Computed values

Calculations on a single Bi atom adsorbed on Ir(100) with r²SCAN+rVV10 yield a d_min(adatom–Ir) at the saddle point of the lowest-energy hopping path of 2.62 angstrom, a height h at the TS of the most favorable hop, above the top atom of the clean surface of 2.23 angstrom, a Bader charge at the saddle point of the lowest-barrier hop of 0.62 e and an absolute Hirshfeld spin moment of the adatom at the saddle point of the easiest hop of 0.00 Bohr magnetons.

Calculations on an isolated Co adatom on one Ir layer pseudomorphic with Cu(111) with r²SCAN+rVV10 (remark: the added element's arrangement is assumed) yield a d_min(adatom–Ir) at the saddle point of the lowest-energy hopping path of 2.42 angstrom, a height h at the TS of the most favorable hop, above the top atom of the clean surface of 2.02 angstrom, a Bader charge at the saddle point of the lowest-barrier hop of 0.55 e and an absolute Hirshfeld spin moment of the adatom at the saddle point of the easiest hop of 2.25 Bohr magnetons.